Computed values

An O atom (bonded to C, and to 3 Mo of the surface) of intact adsorbed EtCOOH on bare Mo(110) (coverage 0.89 per nm²) was studied in PBEsol ΔSCF on r²SCAN+rVV10 geometries (remark: not checked against measurements), where its core-level O 1s binding-energy shift (relative to O bonded to C in gaseous EtCOOH, after adding the adsorbate-free surface's work function) equals -1.40 eV.